orthorhombic ZnNiHfO4 (Imma) by r2SCAN+U → energy above hull 65 meV/atom, density 7.56 g/cm³, formation energy with spin-orbit coupling -2.447 eV/atom
Al2SeO6 (Pnnm) by DFT (r2SCAN) → mean Bader charge (Al) 2.60 e, mean Bader charge (Se) 2.98 e, mean Bader charge (O) -1.36 e
TiMnSn (P63/mmc) by DFT (r2SCAN) → plasma frequency 4.22 eV, rms Fermi velocity 4.52 ×10⁵ m/s, resistivity times mean free path 13.8 ×10⁻¹⁶ Ω m², lowest plasma frequency 3.42 eV, highest plasma frequency 5.47 eV, resistivity times mean free path along best axis 9.66 ×10⁻¹⁶ Ω m²
La2Au2Al3 (C2/m) by DFT (r2SCAN) → states at the Fermi level 0.57 per eV per atom
GaPuO3 (Pnma) by r2SCAN+U → net magnetic moment 1.0 μB/atom
Bi2Sn3S6 (C2/m), 119Sn Mössbauer spectrum by r2SCAN+rVV10 → mean isomer shift against CaSnO3 or SnO2 3.66 mm/s
CaMn(SeO4)2 (I-4m2) by hybrid DFT (HSE06) → calculated band gap 5.0 eV
tetragonal Ta2MoO6 (P42/mnm) by r2SCAN+U → volume 12 Å³/atom
hexagonal K3EuSi2O7 (P63/mmc) by DFT (r2SCAN) → formation energy -2.8 eV/atom
monoclinic PdInTe4 (C2/m) by r2SCAN+rVV10 → elastic constant (C46) -2.2 GPa
Y5SiSe4 (I4/m) by DFT (r2SCAN) → unscreened plasma energy of free electrons 4.61 eV, least unscreened plasma energy over polarisations 4.36 eV, lowest plasmon 1.70 eV, width of clear window above plasmon 0.00 eV, sunlight absorbed by an opaque piece 52 %, daylight through a 10 nm film 60 %
monoclinic YCuZn11 (C2/m) by DFT (r2SCAN) → wavelength (dip in reflectance) 570 nm, reflectance (dip in reflectance) 59 %
beta-CdC2O4 by DFT (r2SCAN) → bulk over shear modulus 1.96, longitudinal sound speed 4.71 km/s, transverse sound speed 2.60 km/s, mean sound speed 2.89 km/s, Debye temperature 378 K, minimum lattice thermal conductivity 1.1 W/(m K)
triclinic C14H13NO6 (P-1) by r2SCAN+rVV10 → mean Bader charge (C) 0.42 e, mean Bader charge (H) 0.22 e, mean Bader charge (O) -1.22 e, mean Bader charge (N) -1.38 e
hexagonal BiSc3N2 (P63/mmc) by DFT (r2SCAN) → unscreened plasma energy of free electrons 4.81 eV, least unscreened plasma energy over polarisations 2.60 eV, lowest plasmon 6.46 eV, plasmonic quality −ε1/ε2 at 633 nm 0.44, sunlight absorbed by an opaque piece 41 %, daylight through a 10 nm film 43 %
tetragonal Hf3Rh4Zn (P4/mmm) by DFT (r2SCAN) → colour CIELAB (L*) 67, colour CIELAB (a*) 2, colour CIELAB (b*) -3, colour CIELAB (C*) 4
monoclinic Zr6IrZn3 (P21/m) by DFT (r2SCAN) → nearest neighbours (Zr–Ir) 2.72 Å, nearest neighbours (Zr–Zn) 2.79 Å, nearest neighbours (Zr–Zr) 2.94 Å
Pd2IrS2 (Ibam) by DFT (r2SCAN) → volume 16 Å³/atom
Na2Cu2Se3 (C2/m) by DFT (r2SCAN) → reflectance (450 nm) 12 %, reflectance (550 nm) 14 %, reflectance (633 nm) 23 %, reflectance (650 nm) 26 %
orthorhombic YNiGa2Al2 (Cmcm) by DFT (r2SCAN) → field gradient Vzz (Y) 6.88 ×10²¹ V/m², field gradient's asymmetry (Y) 0.27, field gradient Vzz (Ni) 2.39 ×10²¹ V/m², field gradient's asymmetry (Ni) 0.54, quadrupole coupling size (Ni) 9.35 MHz, highest NQR line (Ni) 4.90 MHz
hexagonal Al2(HPO3)3 (P63/m) by DFT (r2SCAN) → formation energy -2.2 eV/atom
ScZnGaGe (Pmmm) by DFT (r2SCAN) → bulk modulus 85 GPa
tetragonal FeRh5Cu2 (I4/mmm) by DFT (r2SCAN) → states at the Fermi level 0.93 per eV per atom
monoclinic NbW6Mo3 (P21/m) by DFT (r2SCAN) → plasma frequency 6.71 eV, rms Fermi velocity 8.34 ×10⁵ m/s, resistivity times mean free path 9.56 ×10⁻¹⁶ Ω m², lowest plasma frequency 6.56 eV, highest plasma frequency 6.84 eV, resistivity times mean free path along best axis 9.41 ×10⁻¹⁶ Ω m²
Ti3RuTe6 (R-3) by DFT (r2SCAN) → magnetisation 0.091 T, spin polarisation at Fermi level 23 %
tetragonal Sc2NiAl (P4/mmm) by DFT (r2SCAN) → absorption of a small sphere in water (400 to 700 nm) 15 μm²/μm³, absorption of a small sphere in water (700 to 1350 nm) 7.7 μm²/μm³
cubic Au3In (Pm-3m) by hybrid DFT (HSE06) → calculated band gap 0.0 eV
monoclinic AgAuTeS3 (P21/m) by DFT (r2SCAN) → formation energy -0.1 eV/atom
monoclinic RbFeNbS3 (P21/m) by DFT (r2SCAN) → net magnetic moment 0.0 μB/atom
vendidaite (Al2(SO4)(OH)3Cl·6H2O) by r2SCAN+rVV10 → bulk modulus 47 GPa
CoPtGa2 (P4/mmm) by DFT (r2SCAN) → colour CIELAB (L*) 72, colour CIELAB (a*) 1, colour CIELAB (b*) -3, colour CIELAB (C*) 3
trigonal LiSmCu2P2 (P-3m1) by DFT (r2SCAN) → mean Bader basin volume (Li) 3.1 Å³, mean Bader basin volume (Sm) 17.6 Å³, mean Bader basin volume (Cu) 13.7 Å³, mean Bader basin volume (P) 21.9 Å³